First-principles data

crystal	space group	functional	remark	ΔH_f [eV per atom]	lab value
ordered Sn0.4Si0.6	Cm	GGA-PBEsol	-	0.12	-
Sc2CaSnO6	R3	GGA-PBE	-	-2.86	-
GeZrTi2O8	Imm2	GGA-PBEsol	doubtful: it includes the strain energy of another functional's geometry	-2.82	-
CaPbZr2O6	P4mm	GGA-PBEsol	-	-2.91	-
ordered GeSe0.25Te0.75	C2/m	GGA-PBEsol	-	-0.13	-
W2SSe3	P3m1	DFT-LDA	doubtful: it includes the strain energy of another functional's geometry	-0.71	-
NbWSe4	Cm	SCAN	doubtful: it includes the strain energy of another functional's geometry	-0.69	-
MgSnO2	Amm2	rev-vdW-DF2	-	-1.86	-
Fe6BP	C2	GGA-PBE	-	-0.28	-
LiAgF2	I-42d	r²SCAN	doubtful: it includes the strain energy of another functional's geometry	-2.09	-
ordered Mg0.25Cd0.25Zn0.5O	Pmm2	r²SCAN	doubtful: it includes the strain energy of another functional's geometry	-1.82	-
ScY	R-3m	GGA-PBE	-	0.08	-
high quartz (SiO2)	-	GGA-PBEsol	-	-2.88	SiO2 (α-tridymite): formation enthalpy -909.06 kJ/mol (298 K)
BaTiO2	R3m	GGA-PBE	-	-2.10	-
AuInS2	P3m1	MACE-MPA-0 (machine-learned potential)	-	-0.24	-
LaBiAl2O6	P4_2/mcm	r²SCAN+rVV10	doubtful: it includes the strain energy of another functional's geometry	-3.07	-